Cd6Se3STe2 (space group C2)
functional: Stillinger-Weber (force field)
polycrystalline transverse sound velocity: 2.172 km/s
elastic-constant Debye temperature T_D: 233.8 K

Ti3Pb (space group Cmcm)
functional: DFT (PBEsol)
polycrystalline transverse sound velocity: 2.020 km/s
elastic-constant Debye temperature T_D: 259.2 K

Cs2Li4BrCl5 (space group I-42m)
functional: DFT (PBEsol)
polycrystalline transverse sound velocity: 1.856 km/s
elastic-constant Debye temperature T_D: 210.2 K

Ba3SrPd4Ag2 (space group C2)
functional: PET-OMAD-S (machine-learned potential)
polycrystalline transverse sound velocity: 1.649 km/s
elastic-constant Debye temperature T_D: 188.0 K

Pt2Ni2CuRu3 (space group Fmmm)
functional: PET-OMat-S (machine-learned potential)
polycrystalline transverse sound velocity: 2.785 km/s
elastic-constant Debye temperature T_D: 390.5 K

Hf4Ir4BiSb3 (space group P-43m)
functional: MACE-MPA-0 (machine-learned potential)
polycrystalline transverse sound velocity: 2.359 km/s
elastic-constant Debye temperature T_D: 282.7 K

CsRb3HFBr2 (space group Pm)
functional: DFT (PBEsol)
polycrystalline transverse sound velocity: 1.235 km/s
elastic-constant Debye temperature T_D: 128.2 K

La4NiPt3Bi4 (space group P-43m)
functional: MACE-MPA-0 (machine-learned potential)
polycrystalline transverse sound velocity: 1.815 km/s
elastic-constant Debye temperature T_D: 200.9 K

Tl2SrPbBr6 (space group R3)
functional: DFT (PBEsol)
polycrystalline transverse sound velocity: 0.933 km/s
elastic-constant Debye temperature T_D: 93.82 K

Y2Ni8SnGe (space group Immm)
functional: PET-OMat-S (machine-learned potential)
polycrystalline transverse sound velocity: 2.770 km/s
elastic-constant Debye temperature T_D: 376.8 K

AgMg3Zn2 (space group Amm2)
functional: MACE-MPA-0 (machine-learned potential)
polycrystalline transverse sound velocity: 2.000 km/s
elastic-constant Debye temperature T_D: 253.4 K

Zr2NiAl (space group Pmm2)
functional: HSE06 hybrid DFT
polycrystalline transverse sound velocity: 2.551 km/s
elastic-constant Debye temperature T_D: 325.1 K

Al4As3Sb (space group Pmm2)
functional: DFT (PBEsol)
polycrystalline transverse sound velocity: 3.058 km/s
elastic-constant Debye temperature T_D: 349.4 K

In2Ga5P7 (space group R3m)
functional: DFT (PBEsol)
polycrystalline transverse sound velocity: 3.187 km/s
elastic-constant Debye temperature T_D: 378.9 K

Ti2BC (space group Amm2)
functional: HSE06 hybrid DFT
polycrystalline transverse sound velocity: 6.751 km/s
elastic-constant Debye temperature T_D: 1037 K

Sr8RuIr3 (space group Pm-3m)
functional: HSE06 hybrid DFT
polycrystalline transverse sound velocity: 1.552 km/s
elastic-constant Debye temperature T_D: 163.8 K

ReTiB2 (space group Amm2)
functional: HSE06 hybrid DFT
polycrystalline transverse sound velocity: 4.547 km/s
elastic-constant Debye temperature T_D: 699.1 K

Hg2SiSe2S2 (space group P1)
functional: MACE-MPA-0 (machine-learned potential)
polycrystalline transverse sound velocity: 1.648 km/s
elastic-constant Debye temperature T_D: 184.0 K

Ba3In2As2P2 (space group C2)
functional: MACE-MPA-0+D3(BJ) (machine-learned potential)
polycrystalline transverse sound velocity: 2.066 km/s
elastic-constant Debye temperature T_D: 219.4 K

Y2SSe2 (space group Immm)
functional: DFT (PBEsol)
polycrystalline transverse sound velocity: 2.387 km/s
elastic-constant Debye temperature T_D: 264.1 K

BaCa3SbTe2Cl (space group Immm)
functional: DFT (PBEsol)
polycrystalline transverse sound velocity: 2.173 km/s
elastic-constant Debye temperature T_D: 223.7 K

zinc silicate (space group Pbam)
functional: DFT (PBEsol)
polycrystalline transverse sound velocity: 3.510 km/s
elastic-constant Debye temperature T_D: 560.9 K
experiment: Zn2SiO4 (willemite, R-3): Debye temperature 815 K (298 K, calorimetric, effective value from heat capacity at room temperature)

Ag6Au2Te3Se (space group R3)
functional: PET-OMat-S (machine-learned potential)
polycrystalline transverse sound velocity: 0.922 km/s
elastic-constant Debye temperature T_D: 106.1 K

BaIn2Se2Te2 (space group Cccm)
functional: DFT (PBEsol)
polycrystalline transverse sound velocity: 1.463 km/s
elastic-constant Debye temperature T_D: 150.0 K